Calculated properties

one Au atom on free-standing pristine graphene (where it lands) was studied in r2SCAN+rVV10 (remark: this method missed its lab check), where its distance from the sheet's mid-plane equals 2.42 Å. one Sb atom on free-standing pristine monolayer 1H-MoTe2 (at the transition state for passing through) was studied in r2SCAN+rVV10, where its distance from the sheet's mid-plane equals 1.24 Å, its Q_B(Sb) equals 0.18 e, its Hirshfeld moment on Sb equals 0.14 Bohr magnetons, its total magnetic moment equals 1 Bohr magnetons, its shortest Sb-Mo distance equals 2.56 Å and its shortest Sb-Te distance equals 2.66 Å. one Ag adatom on free-standing monolayer 1H-MoS2 with one Mo replaced by Nb (in its adsorbed configuration) was studied in r2SCAN+rVV10 (remark: this method missed its lab check), where its distance from the sheet's mid-plane equals 3.23 Å. single Sn atom on unsupported 1H-phase MoS2 monolayer with one Mo atom removed (in its adsorbed configuration) was studied in r2SCAN+rVV10 (remark: this method missed its lab check), where its distance from the sheet's mid-plane equals 2.82 Å. one Fe atom on free-standing monolayer h-BN with a single B vacancy (at the transition state for passing through) was studied in r2SCAN+rVV10, where its distance from the sheet's mid-plane equals 0.06 Å, its Q_B(Fe) equals 1.51 e, its Hirshfeld moment on Fe equals 3.90 Bohr magnetons, its total magnetic moment equals 5 Bohr magnetons, its shortest Fe-N distance equals 1.79 Å and its E_def(sheet) equals 0.84 eV. one copper atom on an unsupported, defect-free monolayer of 1H-MoTe2 (at the site of strongest binding) was studied in r2SCAN+rVV10, where its distance from the sheet's mid-plane equals 0.74 Å, its Q_B(Cu) equals -0.14 e, its Hirshfeld moment on Cu equals 0.06 Bohr magnetons, its total magnetic moment equals 1 Bohr magnetons, its shortest Cu-Mo distance equals 2.44 Å and its shortest Cu-Te distance equals 2.45 Å. one chromium atom on an unsupported 1T-PtS2 monolayer with two sulfur vacancies, one on each side, at the closest possible distance (at the site of strongest binding) was studied in r2SCAN+rVV10 (remark: a lower state that displaces an atom of the sheet isn't counted), where its distance from the sheet's mid-plane equals 0.81 Å, its Q_B(Cr) equals 1.28 e, its Hirshfeld moment on Cr equals 2.40 Bohr magnetons, its total magnetic moment equals 2 Bohr magnetons, its shortest Cr-S distance equals 2.21 Å and its shortest Cr-Pt distance equals 2.55 Å. one Mo atom on free-standing graphene with a divacancy rebuilt as three pentagons and three heptagons (at the transition state for passing through) was studied in r2SCAN+rVV10 (remark: the saddle is unconfirmed), where its distance from the sheet's mid-plane equals 0.29 Å, its Q_B(Mo) equals 1.49 e, its shortest Mo-C distance equals 1.88 Å and its E_def(sheet) equals 9.55 eV.